First-principles data

When an O atom (in C3H8AlO2; bonded to H and Al) of the adsorbed product of the step O-AlMe(OiPr)* + H2O → O-Al(OH)(OiPr)* + CH4 (earlier: AlMe2(OiPr) monomer binds at O-H and loses Me as CH4) on hydroxylated (-111) face of monoclinic-phase HfO2 bearing 2.3 terminal and 2.3 bridging OH groups per square nanometer (surface concentration Γ = 0.76 nm⁻²) is calculated with r2SCAN on r2SCAN+rVV10 geometries (remark: the product may have lower forms), the Bader charge of O (ground state) is -1.47 e, the Bader charge of O (with the core hole, counting its charge) is -0.81 e and the adsorbate's gain of Bader electrons with the core hole (which overstates the charge transfer) is 0.12.
When an adsorbed Ta monomer on compressively strained Pt(111) (3%, biaxial) is calculated with DFT-PBEsol (remark: the same calculation in r2SCAN+rVV10 missed its lab check on metal adatoms), the adsorption energy from the free atom (negative if bound) is -8.370 eV.